Computed values

## Bi3Sb3Se2STe6 (#8)
DFT-LDA results
energy of mixing ΔE_mix (reference states: BiSbSeTe2 and BiSbSTe2, both in space group R3m): 3.197 meV per atom